DFT results

monoclinic Y2Ge3 (space group C2/m, No. 12) was studied in r²SCAN, where its average DOS within approximately ±0.4 eV of the Fermi level equals 0.343 states/eV per atom.
cubic In2Zn (space group Fm-3m, No. 225) was studied in HSE06 (remark: doubtful), where its average DOS within approximately ±0.4 eV of the Fermi level equals 0.283 states/eV per atom.
Within r²SCAN, the neutral carbon vacancy (V_{C}) (site 2 of 6) in trigonal MoTa3Si2C6 (space group P3m1, No. 156) (48-atom supercell) is found to have an average DOS within approximately ±0.4 eV of the Fermi level of 0.395 states/eV per atom.
A neutral Ta vacancy (site 2 of 3) in HfTa5C6 (space group P-3m1) (48-atom cell) was studied in PBEsol, where its average DOS within approximately ±0.4 eV of the Fermi level equals 0.282 states/eV per atom.
Mn3Ga4 (space group R-3m) was studied in r²SCAN, where its average DOS within approximately ±0.4 eV of the Fermi level equals 0.455 states/eV per atom, its spin polarisation in the vicinity of the Fermi level equals -33.47 % and its largest local spin magnetic moment μ_spin equals 3.162 Bohr magnetons.
Hg substituting for In (12-fold site) in LaMnIn5 (space group P4/mmm) (1 in 20) was studied in r²SCAN, where its average DOS within approximately ±0.4 eV of the Fermi level equals 0.497 states/eV per atom, its spin polarisation in the vicinity of the Fermi level equals -13.12 %, its net μ_spin per cell equals 13.87 Bohr magnetons and its largest local spin magnetic moment μ_spin equals 3.900 Bohr magnetons.
tetragonal Cu2Hf2GeSiSb2 (space group P-4m2, No. 115) was studied in MS-PBEl, where its average DOS within approximately ±0.4 eV of the Fermi level equals 0.256 states/eV per atom.
Within r²SCAN+rVV10, orthorhombic VMo3Te8 (space group Pmm2, No. 25) is found to have an average DOS within approximately ±0.4 eV of the Fermi level of 0.339 states/eV per atom, a spin polarisation in the vicinity of the Fermi level of -11.90 % and a largest local spin magnetic moment μ_spin of 1.243 Bohr magnetons.
The neutral tellurium vacancy (V_{Te}) (site 3 of 4) in monoclinic Ba2GeTe5 (space group Cm, No. 8) (32-atom supercell) was studied in HSE12s, where its average DOS within approximately ±0.4 eV of the Fermi level equals 0.079 states/eV per atom.
Within PBEsol, a gold substitutional on indium (Au_{In}) (4-fold site) in orthorhombic In3Zn4La2Mg (space group C222, No. 21) (sublattice concentration 1/9) is found to have an average DOS within approximately ±0.4 eV of the Fermi level of 0.470 states/eV per atom.
Within HISS, the neutral iridium vacancy (V_{Ir}) in tetragonal In4CuIr (space group P4/mmm, No. 123) (24-atom supercell) is found to have an average DOS within approximately ±0.4 eV of the Fermi level of 0.367 states/eV per atom.
Within PBEsol, a sodium substitutional on niobium (Na_{Nb}) in L21 AlCo2Nb (sublattice concentration 1/8) is found to have an average DOS within approximately ±0.4 eV of the Fermi level of 0.579 states/eV per atom, a spin polarisation in the vicinity of the Fermi level of 24.31 %, a net μ_spin per cell of 11.87 Bohr magnetons and a largest local spin magnetic moment μ_spin of 0.830 Bohr magnetons.
Within HSE06, the neutral nickel self-interstitial (Ni_{i}) in trigonal InAuNi2Sb (space group P3m1, No. 156) (45-atom supercell) is found to have an average DOS within approximately ±0.4 eV of the Fermi level of 0.321 states/eV per atom.
Within HSE12, an aluminum substitutional on arsenic (Al_{As}) (site 2 of 3) in tetragonal Cu3MgSr2As4 (space group P-4m2, No. 115) (sublattice concentration 1/16) is found to have an average DOS within approximately ±0.4 eV of the Fermi level of 0.127 states/eV per atom.
orthorhombic Ti2Zr4BSb2 (space group Amm2, No. 38) was studied in PBEsol, where its average DOS within approximately ±0.4 eV of the Fermi level equals 0.550 states/eV per atom and its formation energy referenced to the P-62m phases of Ti6BSb2 and Zr6BSb2 equals -22.14 meV/atom.
A neutral gold antisite on the sulfur site (Au_{S}) (3-fold site) in orthorhombic AuV2S4 (space group Imm2, No. 44) (35-atom supercell) was studied in PBEsol, where its average DOS within approximately ±0.4 eV of the Fermi level equals 0.526 states/eV per atom.